| Compound | Space group | Case | Functional | Remark | Result | experimental value |
|---|---|---|---|---|---|---|
| Fe7Al | Fm-3m | - | PBEsol+SOC | doubtful: the result may owe much to the strain of another method's geometry | net magnetic moment μ 1.89 μB per atom | - |
| InGaAl4Sb4P2 | Cm | - | EV93 | - | hole effective mass m_h* harmonically averaged over directions 0.192 m0 | - |
| urea (CH4N2O) | - | - | DFT (LDA) | - | hole effective mass m_h* harmonically averaged over directions 3.971 m0 | - |
| Ru2AgSn4 | R-3m | - | PET-MAD-S 1.6 (machine-learned potential) | - | G_Hill 31.83 GPa; isotropic Young's modulus in the Voigt–Reuss–Hill (VRH) scheme 86.03 GPa; elastic stiffness c11 116.4 GPa; elastic stiffness c12 76.01 GPa; elastic stiffness c13 82.12 GPa; elastic stiffness c33 172.1 GPa | - |
| Na2MnF6 | P-31m | spins alternating (0001) planes | r2SCANh | - | atomic volume 12.2 Å3/atom | - |
| SrHfO3 | Cmcm | +2% uniaxial strain along [100] | hybrid DFT (HSE06) | - | lattice parameter a 6.041 Å; unit-cell parameter b 12.23 Å; cell length c 5.725 Å; D_calc 4.930 g/cm^3; average nearest-neighbor distance ⟨d_NN⟩ 2.036 Å; shortest O–X distance (X in the first shell) 1.857 Å | unstrained SrHfO3 (perovskite): density = 7.74 g/cm³ (from unit-cell volume) |
| NbFePd4 | Cmmm | - | DFT-PBEsol | - | atomic volume 14.4 Å3/atom | - |
| Nb5MnAu4 | P4/mmm | - | DFT (r2SCAN) | - | ΔH_f -0.06 eV per atom | - |
| Cu2ZnPbSe4 | I-42m | - | SCAN+rVV10 | doubtful: it includes the strain energy of another functional's geometry | ΔH_f -0.34 eV per atom | - |
| MgZn3Se2Te2 | P3m1 | - | DFT-PBEsol | - | atomic volume 26.3 Å3/atom | - |
| Ti6Al2O | Fm-3m | - | DFT (r2SCAN) | - | aggregate compressional wave velocity V_P 7.225 km s⁻¹; polycrystalline shear wave velocity 3.844 km s⁻¹; Debye temperature Θ_D from the average sound velocity 518.0 K | - |
| CuAu-ordered In0.5Ga0.5P | P-4m2 | - | DFT (r2SCAN) | - | hole effective mass m_h* harmonically averaged over directions 0.201 m0 | - |